| compound | symmetry | system | functional | remark | log10 of the solubility in F atoms per host atom (100 °C) | log10 of the solubility in F atoms per host atom (400 °C) | log10 of the solubility in F atoms per host atom (800 °C) |
|---|---|---|---|---|---|---|---|
| hexagonal VN | P-6m2, No. 187 | point defect F(i), in equilibrium with HF and H2 at 1 bar each, compound phases excluded | RPBE on rescaled r²SCAN geometries | not checked against measurements | -75.6 | -44.4 | -29.9 |
| tetragonal TiTaN2 | I4_1/amd, No. 141 | point defect F(i), in equilibrium with F2 at 1 bar, compound phases excluded | RPBE on rescaled r²SCAN geometries | not checked against measurements; the real crystal is probably full of vacancies, unlike this ideal one | -29.6 | -18.2 | -12.8 |
| hexagonal Ti2AlN | P6_3/mmc, No. 194 | point defect F(i), in equilibrium with HF and H2 at 1 bar each, compound phases excluded | RPBE on rescaled r²SCAN geometries | not checked against measurements | -13.2 | -9.5 | -7.7 |
| cubic RuTi | Pm-3m, No. 221 | point defect F(i), in equilibrium with F2 at 1 bar, compound phases excluded | r²SCAN+rVV10 on rescaled r²SCAN geometries | not checked against measurements | -12.1 | -8.3 | -6.5 |
| hexagonal VSi2 | P6_222, No. 180 | point defect F(i), in equilibrium with F2 at 1 bar, compound phases excluded | r²SCAN+rVV10 on rescaled r²SCAN geometries | not checked against measurements | -22.9 | -14.6 | -10.8 |